Calculated properties

MgBe$_5$NiO$_8$ (Immm, orthorhombic)
functional: GGA-PBEsol
remark: doubtful: the cell and its end members may not have kept one structure
energy of mixing from Mg6NiO8 and Be6NiO8 in the Fm-3m structure: 50.42 meV/atom

Mg$_3$Be$_3$NiO$_8$ (C2/m, monoclinic)
functional: GGA-PBEsol
remark: doubtful: the cell and its end members may not have kept one structure
energy of mixing from Mg6NiO8 and Be6NiO8 in the Fm-3m structure: 109.2 meV/atom